Q: What does HSE06+SOC give for free carriers (electrons) in CrCa3N4 [Pnma, orthorhombic]?
A: The absolute Seebeck coefficient S(T = 300 K) at doping level N = 1e+18 cm⁻³ is -572 μV/K, the absolute Seebeck coefficient S(T = 300 K) at doping level N = 1e+19 cm⁻³ is -374 μV/K, the absolute Seebeck coefficient S(T = 300 K) at doping level N = 1e+20 cm⁻³ is -185 μV/K and the absolute Seebeck coefficient S(T = 300 K) at doping level N = 1e+21 cm⁻³ is -58 μV/K.

Q: What does r2SCAN+SOC give for free carriers (electrons) in TaBa2Li3N4 [C2/c, monoclinic]?
A: The absolute Seebeck coefficient S(T = 300 K) at doping level N = 1e+18 cm⁻³ is -633 μV/K, the absolute Seebeck coefficient S(T = 300 K) at doping level N = 1e+19 cm⁻³ is -435 μV/K, the absolute Seebeck coefficient S(T = 300 K) at doping level N = 1e+20 cm⁻³ is -242 μV/K and the absolute Seebeck coefficient S(T = 300 K) at doping level N = 1e+21 cm⁻³ is -80 μV/K.

Q: What does r2SCAN+SOC give for positive charge carriers (holes) in In2AuCuSe4 [I-42m, tetragonal] (remark: The undoped crystal's own electrons and holes change the coefficient by 10 μV/K or more up to 10¹⁹ per cm³ at 300 K, up to 10²⁰ at 600 K and up to 10²⁰ at 900 K, and the second set's often at heavier doping and lower temperature too. Those values, of which some even have their sign reversed, hang on the gap, and on giving electrons and holes the same relaxation time. r2SCAN usually makes a gap too narrow. HSE06 gives these bands a gap of 0.22 eV)?
A: The absolute Seebeck coefficient S(T = 300 K) at doping level N = 1e+18 cm⁻³ is -30 μV/K, the absolute Seebeck coefficient S(T = 300 K) at doping level N = 1e+19 cm⁻³ is 96 μV/K, the absolute Seebeck coefficient S(T = 300 K) at doping level N = 1e+20 cm⁻³ is 159 μV/K and the absolute Seebeck coefficient S(T = 300 K) at doping level N = 1e+21 cm⁻³ is 56 μV/K.

Q: What does HSE06+SOC give for free carriers (electrons) in Y2Te4O11 [C2/c, monoclinic]?
A: The absolute Seebeck coefficient S(T = 300 K) at doping level N = 1e+18 cm⁻³ is -673 μV/K, the absolute Seebeck coefficient S(T = 300 K) at doping level N = 1e+19 cm⁻³ is -475 μV/K, the absolute Seebeck coefficient S(T = 300 K) at doping level N = 1e+20 cm⁻³ is -280 μV/K and the absolute Seebeck coefficient S(T = 300 K) at doping level N = 1e+21 cm⁻³ is -101 μV/K.